DFT results

Q: What does r²SCAN+rVV10 with HSE06 band edges give for a cubic RuSe<sub>2</sub>(100)/tetragonal GeO<sub>2</sub>(100) stack, lattice match 2?
A: The valence band offset (RuSe<sub>2</sub> relative to GeO<sub>2</sub>) is 2.55 eV and the conduction band offset (RuSe<sub>2</sub> relative to GeO<sub>2</sub>) is 0.0268 eV.

Q: What does DFT-r2SCAN give for Ge<sub>6</sub>Mn<sub>6</sub>U (Immm) (remark: the magnetic order is undecided)?
A: The largest atomic magnetic moment is 2.60 Bohr magnetons, the magnetic polarization J is 0.706 T, the spin polarization ratio at the Fermi energy (absolute value) is 15 % and the energetic preference for ferromagnetism over the lowest-lying alternative ordering is -25 meV per magnetic atom.

Q: What does r²SCAN+rVV10 give for tetragonal Cs<sub>2</sub>HgO<sub>2</sub>(110) deposited on cubic GaAs(110)?
A: The ideal work of separation is 0.518 J/m^2, the shortest nearest-neighbour distance across the interface is 1.85 angstrom and the interface dipole (ID) is -1.88 eV.

Q: What does r²SCAN+rVV10 with HSE06 band edges give for PtSSe on Mo0.75W0.25Te2 (remark: this method failed a lab check: barrier for holes)?
A: The valence band offset (Mo<sub>0.75</sub>W<sub>0.25</sub>Te<sub>2</sub> relative to PtSSe) is 0.986 eV.

Task: estimate the r²SCAN+rVV10 result for tetragonal Ti<sub>5</sub>Si<sub>4</sub>(001) deposited on cubic KH(110).
Answer: shortest nearest-neighbour distance across the interface 1.90 angstrom and interface dipole (ID) 2.64 eV

Task: estimate the r²SCAN+rVV10 result for the (112) surface of chalcopyrite BeSnAs2 (I-42d).
Answer: E<sub>surf</sub> 1.0 J/m^2

Q: What does r²SCAN with HSE06 band edges give for Hf3Sc on amorphous Al2O3 (remark: a learned potential made the glass; doubtful)?
A: The Schottky barrier Φ<sub>p</sub> is 4.68 eV.

Q: What does r²SCAN+rVV10 give for rhombohedral NaLuS<sub>2</sub>(10-14) deposited on cubic SrS(100)?
A: The ideal work of separation is 0.413 J/m^2, the shortest nearest-neighbour distance across the interface is 2.86 angstrom and the interface dipole (ID) is 0.345 eV.

Task: estimate the r²SCAN+rVV10 result for rhombohedral PtCoO<sub>2</sub>(01-12) deposited on rhombohedral NaInSe<sub>2</sub>(10-14).
Answer: shortest nearest-neighbour distance across the interface 2.23 angstrom and interface dipole (ID) 1.01 eV

Task: estimate the r²SCAN+rVV10 result for GaSe(0001) [P6<sub>3</sub>/mmc] deposited on orthorhombic GeSe(100).
Answer: ideal work of separation 0.285 J/m^2, shortest nearest-neighbour distance across the interface 3.43 angstrom and interface dipole (ID) -0.125 eV

Task: estimate the r²SCAN+rVV10 result for Fd-3m C(110) on Fm-3m MgO(100), fit 2.
Answer: shortest nearest-neighbour distance across the interface 3.03 angstrom

Task: estimate the r²SCAN+rVV10 result for orthorhombic BaTiO<sub>3</sub>(100) deposited on SiC(110) [F-43m].
Answer: ideal work of separation 2.30 J/m^2, shortest nearest-neighbour distance across the interface 1.64 angstrom and interface dipole (ID) -1.26 eV

Task: estimate the HSE06+SOC result for GaAs0.6875P0.3125/GaAs on GaAs(110).
Answer: conduction band offset (GaAs relative to GaAs<sub>0.6875</sub>P<sub>0.3125</sub>) -0.101 eV, valence band offset (GaAs<sub>0.6875</sub>P<sub>0.3125</sub> relative to GaAs) -0.0992 eV, computed E<sub>g</sub>(GaAs<sub>0.6875</sub>P<sub>0.3125</sub>) 1.50 eV and computed E<sub>g</sub>(GaAs) 1.30 eV

Task: estimate the r²SCAN+rVV10 result for rhombohedral Sr<sub>3</sub>P<sub>2</sub>O<sub>8</sub>(01-12) deposited on cubic AlSb(110).
Answer: ideal work of separation 0.739 J/m^2, shortest nearest-neighbour distance across the interface 1.80 angstrom and interface dipole (ID) -1.40 eV

Task: estimate the DD-RSH-CAM result for monoclinic scandium oxyfluoride (P2<sub>1</sub>/c).
Answer: computed DD-RSH-CAM direct–fundamental gap difference E<sub>g</sub>,dir − E<sub>g</sub> 0.13 eV

Task: estimate the r²SCAN+rVV10 result for cubic Al(111) deposited on rhombohedral RbDyS<sub>2</sub>(10-14).
Answer: shortest nearest-neighbour distance across the interface 2.36 angstrom and interface dipole (ID) 1.27 eV